Calculated properties

CCSD(T)//ωB97X-D3(BJ) predicts that the gas-phase dissociative electron attachment e⁻ + Sc(vinyl)Cl2 → Sc(vinyl)Cl + Cl⁻ (remark: not checked against measurements) has a thermochemical threshold energy at 0 K of 1.85 eV.
PBE0-D3(BJ)//ωB97X-D3(BJ) gives the gas-phase electron-impact dissociative ionization ZrCl4(CO) + e⁻ → Cl⁺ + ZrCl3(CO) + 2e⁻ (remark: not checked against measurements) a thermochemical threshold energy at 0 K of 17.29 eV.
r2SCAN-D4//ωB97X-D3(BJ) predicts that the gas-phase ion-pair formation e⁻ + GeMeBr3 → GeBr3⁻ + CH3⁺ + e⁻ (remark: not checked against measurements) has a thermochemical threshold energy at 0 K of 9.31 eV.
r2SCAN-D4//ωB97X-D3(BJ) predicts that the gas-phase dissociative ionization e⁻ + Ti(NMe2)(OH) → Ti(OH) + NMe2⁺ + 2 e⁻ (remark: not checked against measurements; a ground state's spin is unsure; the ion is taken intact, though it has a lower isomer) has a thermochemical threshold energy at 0 K of 12.15 eV.
ωB97M-V//ωB97X-D3(BJ) gives the gas-phase ion-pair formation e⁻ + ZnMe2(NH3) → ZnMe(NH3)⁺ + CH3⁻ + e⁻ (remark: not checked against measurements) a thermochemical threshold energy at 0 K of 8.10 eV.
r2SCAN-D4//ωB97X-D3(BJ) predicts that the gas-phase dissociative electron attachment e⁻ + Hf(OMe)4(NHMe2) → Hf(OMe)3(NHMe2) + OCH3⁻ (remark: not checked against measurements) has a thermochemical threshold energy at 0 K of 3.51 eV.
r2SCAN-D4//ωB97X-D3(BJ) predicts that the gas-phase dissociative electron attachment e⁻ + SiF2(OtBu) → SiF2⁻ + OtBu (remark: not checked against measurements) has a thermochemical threshold energy at 0 K of 2.60 eV.
r2SCAN-D4//ωB97X-D3(BJ) predicts that the gas-phase EI fragmentation CHFCl + e⁻ → [CFCl]⁺ + H + 2e⁻ (remark: not checked against measurements) has a thermochemical threshold energy at 0 K of 13.23 eV.
r2SCAN-D4//ωB97X-D3(BJ) gives the gas-phase ion-pair formation e⁻ + MgH(NHMe) → MgH⁻ + NHMe⁺ (rearranged) + e⁻ (remark: not checked against measurements) a thermochemical threshold energy at 0 K of 8.39 eV.
PBE0-D3(BJ)//ωB97X-D3(BJ) gives the gas-phase dissociative electron attachment e⁻ + InH(OiPr) → InH + OiPr⁻ (remark: not checked against measurements) a thermochemical threshold energy at 0 K of 0.22 eV.
ωB97M-V//ωB97X-D3(BJ) gives the gas-phase dissociative electron attachment e⁻ + ZrCl2(OMe)2 → ZrCl(OMe)2 + Cl⁻ (remark: not checked against measurements) a thermochemical threshold energy at 0 K of 1.50 eV.
ωB97M-V//ωB97X-D3(BJ) gives the gas-phase dissociative ionization e⁻ + MoCp(NH2)2 → Mo(NH2)2 + Cp⁺ + 2 e⁻ (remark: not checked against measurements; a ground state's spin is unsure) a thermochemical threshold energy at 0 K of 11.77 eV.